We ran HSE06 on HfN [#194] and found that its electronic DOS in a window of about ±0.4 eV centered on the Fermi energy is 0.201 states/eV per atom. We ran r²SCAN on Zn2InHgAl2 [#99] (remark: doubtful) and found that its electronic DOS in a window of about ±0.4 eV centered on the Fermi energy is 0.301 states/eV per atom. We ran PBEsol on TiNb5N6 [#155] and found that its electronic DOS in a window of about ±0.4 eV centered on the Fermi energy is 0.324 states/eV per atom, its Hill shear modulus is 208.9 GPa, its polycrystalline Young's modulus (Hill) is 516.4 GPa, its single-crystal elastic constant C11 is 568.5 GPa, its single-crystal elastic constant C12 is 225.6 GPa and its single-crystal elastic constant C13 is 138.5 GPa. We ran LDA on Hf3V3C2N4 [#156] and found that its electronic DOS in a window of about ±0.4 eV centered on the Fermi energy is 0.545 states/eV per atom. When BaPt4Au [#187] is calculated with r²SCAN, the electronic DOS in a window of about ±0.4 eV centered on the Fermi energy is 0.634 states/eV per atom, the highest Γ-point phonon frequency of the simulation cell is 194.8 cm⁻¹ and the mixing energy relative to BaPt5 and BaAu5 in the P6/mmm structure is -8.689 meV/atom. We ran r2SCAN+SOC on Ba3Hf3Sb5P [#8] and found that its electronic DOS in a window of about ±0.4 eV centered on the Fermi energy is 0.221 states/eV per atom. When LaNi4Ge [Cmmm] is calculated with LDA, the electronic DOS in a window of about ±0.4 eV centered on the Fermi energy is 0.671 states/eV per atom. When MgCdB4 [#47] is calculated with PBEsol, the electronic DOS in a window of about ±0.4 eV centered on the Fermi energy is 0.212 states/eV per atom and the mixing energy relative to MgB2 and CdB2 in the P6/mmm structure is 4.864 meV/atom.